Computed values

compound	symmetry	system	functional	remark	result
PdIn2SnO6	R3	-	r2SCAN meta-GGA	-	average DOS within approximately ±0.2 eV of the Fermi level 0.706 states/eV per atom
AlHf<sub>2</sub>N	R3m, no. 160	-	DFT (PBEsol)	-	average DOS within approximately ±0.2 eV of the Fermi level 0.361 states/eV per atom; average Fermi velocity 4.959 10⁵ m/s
Ni<sub>3</sub>Pt<sub>3</sub>FeMn	C2/m, no. 12	-	r2SCAN meta-GGA	-	average DOS within approximately ±0.2 eV of the Fermi level 0.475 states/eV per atom; DOS spin polarization near E<sub>F</sub> -31.07 %; Hill shear modulus 103.0 GPa; Hill-averaged Young's modulus 266.1 GPa; largest single-site spin moment (m<sub>max</sub>) 3.908 μB; Poisson's ratio (Voigt–Reuss–Hill average) 0.291
WC-type ruthenium monoboride	-	at 3 GPa	r2SCAN meta-GGA	-	average DOS within approximately ±0.2 eV of the Fermi level 0.256 states/eV per atom; average Fermi velocity 7.087 10⁵ m/s
SnNi<sub>5</sub>	Cmmm, no. 65	+3% biaxial strain in the (001) plane, other dimensions held	DFT (PBEsol)	-	average DOS within approximately ±0.2 eV of the Fermi level 1.573 states/eV per atom; strain-induced change in total energy 25.56 meV/atom; ⟨σ<sub>∥</sub>⟩ (tension positive) 10.87 GPa
Ga<sub>4</sub>Ag<sub>2</sub>YCa	Amm2, no. 38	-1.5% uniaxial strain along [100]	r2SCAN meta-GGA	-	average DOS within approximately ±0.2 eV of the Fermi level 0.289 states/eV per atom; strain-induced change in total energy 1.643 meV/atom; uniaxial stress σ (positive in tension) -1.642 GPa
cubic BaFeO3	Pm-3m	+2.4% uniaxial strain along [111]	r2SCAN meta-GGA	-	average DOS within approximately ±0.2 eV of the Fermi level 0.133 states/eV per atom; DOS spin polarization near E<sub>F</sub> 73.13 %; largest single-site spin moment (m<sub>max</sub>) 3.473 μB; strain-induced change in total energy 5.777 meV/atom; uniaxial stress σ (positive in tension) 6.524 GPa
In<sub>2</sub>Sn<sub>2</sub>Ag<sub>3</sub>Cu<sub>3</sub>	Pm, no. 6	-	r2SCAN meta-GGA	-	average DOS within approximately ±0.2 eV of the Fermi level 0.327 states/eV per atom
In<sub>2</sub>Se<sub>3</sub> (indium(III) selenide)	R-3m, no. 166	at 2 GPa	LAK	doubtful	average DOS within approximately ±0.2 eV of the Fermi level 0.794 states/eV per atom
Pt<sub>3</sub>TeSe<sub>3</sub>S<sub>2</sub>	Cm, no. 8	-4.5% biaxial strain in the (010) plane, other dimensions held	OFR2	-	average DOS within approximately ±0.2 eV of the Fermi level 0.212 states/eV per atom
Fe4Pt3Mn	Pmmm	-	rMGGAC	-	average DOS within approximately ±0.2 eV of the Fermi level 0.549 states/eV per atom; DOS spin polarization near E<sub>F</sub> -47.57 %; largest single-site spin moment (m<sub>max</sub>) 3.744 μB
Al<sub>5</sub>CoTi<sub>2</sub>	P4/mmm, no. 123	at 4.5 GPa	LDA+SOC	-	average DOS within approximately ±0.2 eV of the Fermi level 0.673 states/eV per atom; largest single-site spin moment (m<sub>max</sub>) 0.226 μB; maximum magnitude of the site-projected orbital moment 0.016 μB
SnNi<sub>2</sub>Nb	Fm-3m, no. 225	-	rSCAN	-	average DOS within approximately ±0.2 eV of the Fermi level 0.522 states/eV per atom; average Fermi velocity 4.202 10⁵ m/s
AuPt<sub>4</sub>CrP	P4/mmm, no. 123	-	BEEF-vdW	-	average DOS within approximately ±0.2 eV of the Fermi level 0.713 states/eV per atom; DOS spin polarization near E<sub>F</sub> 62.02 %; largest single-site spin moment (m<sub>max</sub>) 3.519 μB
PtTiGe<sub>2</sub>	Pmc2<sub>1</sub>, no. 26	-	r2SCAN meta-GGA	-	average DOS within approximately ±0.2 eV of the Fermi level 0.504 states/eV per atom
Cu<sub>3</sub>Zr<sub>5</sub>	P4/mmm, no. 123	+1% biaxial strain in the (001) plane	LAK	-	average DOS within approximately ±0.2 eV of the Fermi level 0.856 states/eV per atom
TaFe6Cd	P4/mmm	on the lattice of TaFe6Ga	DFT (PBEsol)	-	average DOS within approximately ±0.2 eV of the Fermi level 0.834 states/eV per atom; DOS spin polarization near E<sub>F</sub> -29.19 %; largest single-site spin moment (m<sub>max</sub>) 2.206 μB; magnetocrystalline anisotropy energy (positive for an easy axis) 0.078 meV/atom; K<sub>u</sub> 1.048 MJ/m³; orbital part of the moment on the most strongly magnetic element 0.068 μB
TiCo<sub>2</sub>Mo	I4/mmm, no. 139	at 2.5 GPa	DFT (PBEsol)	-	average DOS within approximately ±0.2 eV of the Fermi level 1.098 states/eV per atom; average Fermi velocity 3.415 10⁵ m/s
Hf3SSeTe4	#156	at 4 GPa	r2SCAN+D3(BJ)	-	average DOS within approximately ±0.2 eV of the Fermi level 0.192 states/eV per atom
CoRuV<sub>6</sub>	Pm-3, no. 200	+1% uniaxial strain along [001]	vdW-DF-C09	-	average DOS within approximately ±0.2 eV of the Fermi level 0.867 states/eV per atom
La2YO2	I4/mmm	-	r2SCAN meta-GGA	-	average DOS within approximately ±0.2 eV of the Fermi level 1.025 states/eV per atom
Sn<sub>4</sub>AgAuPd<sub>2</sub>	P-3m1, no. 164	+1.5% uniaxial strain along [0001]	OFR2	-	average DOS within approximately ±0.2 eV of the Fermi level 0.354 states/eV per atom; uniaxial stress σ (positive in tension) 1.361 GPa
GaAlV<sub>6</sub>	Amm2, no. 38	-	LAK	-	average DOS within approximately ±0.2 eV of the Fermi level 0.602 states/eV per atom
Sn2Te3	R-3m	-	r2SCAN+rVV10	doubtful: it relaxed to a cell whose proportions differ from the given one's by over 8%	average DOS within approximately ±0.2 eV of the Fermi level 0.185 states/eV per atom
MnAgIn2Te4	I-42m	+1.5% biaxial strain in the (001) plane	DFT-LDA	-	average DOS within approximately ±0.2 eV of the Fermi level 0.358 states/eV per atom; DOS spin polarization near E<sub>F</sub> -66.84 %; largest single-site spin moment (m<sub>max</sub>) 4.318 μB
V5Al4	I4/mmm	-1% biaxial strain in the (110) plane	r2SCAN meta-GGA	-	average DOS within approximately ±0.2 eV of the Fermi level 0.526 states/eV per atom; strain-induced change in total energy 2.521 meV/atom; ⟨σ<sub>∥</sub>⟩ (tension positive) -2.891 GPa
NiCuAl	Imma	at 6 GPa	rVV10	-	average DOS within approximately ±0.2 eV of the Fermi level 0.506 states/eV per atom
WPtS<sub>4</sub>	R-3m, no. 166	on the lattice of PtWSe4	r2SCAN+rVV10	-	average DOS within approximately ±0.2 eV of the Fermi level 0.258 states/eV per atom
Ag<sub>5</sub>Ni	Cmmm, no. 65	-	r2SCAN meta-GGA	-	average DOS within approximately ±0.2 eV of the Fermi level 0.343 states/eV per atom
GaCdGd	P6<sub>3</sub>/mmc, no. 194	on the lattice of GdZnGa	SCAN+rVV10	-	average DOS within approximately ±0.2 eV of the Fermi level 0.408 states/eV per atom; DOS spin polarization near E<sub>F</sub> -2.19 %; largest single-site spin moment (m<sub>max</sub>) 7.024 μB
Zr<sub>2</sub>As<sub>2</sub>Te	Immm, no. 71	-	r2SCAN meta-GGA	-	average DOS within approximately ±0.2 eV of the Fermi level 0.109 states/eV per atom
In<sub>2</sub>Ir<sub>3</sub>Sr	P6/mmm, no. 191	-	DFT-LDA	-	average DOS within approximately ±0.2 eV of the Fermi level 0.652 states/eV per atom